Calculated properties

Task: estimate the DFT-LDA result for Au$_{6}$Si in R$\bar{3}$, rhombohedral.
Answer: calculated energy gap 0.00 eV

Task: estimate the HSE06 hybrid DFT result for a (10$\bar{1}$0)-oriented film of Zn$_{2}$RuSi (roughly 10 angstroms thick, using the ordered phase's crystallographic axes, outermost ruthenium atoms replaced by iron).
Answer: calculated energy gap 0.00 eV

Q: What does rVV10 give for the AlNiTh (10$\bar{1}$0) surface in P$\bar{6}$2m, hexagonal (thickness t = 12.0 Å)?
A: The calculated energy gap is 0.00 eV.

Task: estimate the optPBE-vdW result for the In$_{3}$Pt$_{2}$La$_{3}$ (10$\bar{1}$0) surface in P$\bar{6}$2m, hexagonal (thickness t = 13.5 Å).
Answer: calculated energy gap 0.00 eV

Task: estimate the HSE06 hybrid DFT result for the (11-20) surface of MgScPd4Sn2 in R-3m (6.8 Å film).
Answer: calculated energy gap 0.00 eV

Task: estimate the DFT (PBEsol) result for a (10$\bar{1}$0)-oriented film of Au$_{5}$Ta (thickness ≈ 13 Å, indexed as {11-20} in the underlying hexagonal cell).
Answer: calculated energy gap 0.00 eV

Experiment gives bulk Ag2K2GeSe4 (orthorhombic) a band gap of 2.0 eV.
Q: What does DFT (PBEsol) give for the Ag$_{2}$K$_{2}$GeSe$_{4}$ (010) surface in Fddd, orthorhombic (thickness t = 13.7 Å)?
A: The calculated energy gap is 1.21 eV.

Task: estimate the DFT (PBEsol) result for the Co$_{2}$TiSc (110) surface in Fm$\bar{3}$m, cubic (thickness t = 4.3 Å).
Answer: calculated energy gap 0.00 eV